Simulation summary

According to GFN1-xTB (tight binding), AlB7N8 in Imm2 (at 1.5 GPa) has a volume of 9.6 Å³ per atom. According to SevenNet-l3i5 (machine-learned potential), NbTaNa₆O₁₆ in C2 has a volume of 13.5 Å³ per atom.